Calculated properties

Compound; Space group; Case; Functional; Remark; Formation energy [eV per atom]
La2SnBr2; R-3m; -; r2SCAN+D3(BJ); -; -1.78
Fe2Rh3Pt2; C2/m; -; HSE06; not the ground state; -0.35
monoclinic Cr5Te8; C2/m; -; AM05; -; -0.12
Y2Ni2CGe2; C2/m; -; MACE-MPA-0 (machine-learned potential); -; -0.64
MnCo2Pt8; C2/m; -; PBEsol; -; -0.12
Sn2Ge2SeTe3; Cmmm; -; LDA; doubtful: it includes the strain energy of another functional's geometry; -0.17
Ta4Mo3W; P4/mmm; -; PBEsol; -; -0.17
GaLuO3; Cmcm; -; AM05; doubtful: it includes the strain energy of another functional's geometry; -2.80
NbMo2Te6; C2/m; -; rVV10; -; -0.16
SbSeBr; P3m1; ordering with P3m1 symmetry, 38% of pairs unlike; r2SCAN+D3(BJ); -; -0.54
Ag3BiO4; Aem2; -; MACE-MPA-0 (machine-learned potential); doubtful; -0.51
half-Heusler TiCoAs; F-43m; -; PBEsol; -; -0.91